Compound	Symmetry	Functional	Energy change ΔE for the most favourable interchange of two atoms with a machine-learned force field [eV]	Energy above this structure of the most favorable alternative small-cell ordering from a machine-learned interatomic potential [meV per atom]
Al1 Co2 V1	No. 225	a learned potential	0.77	32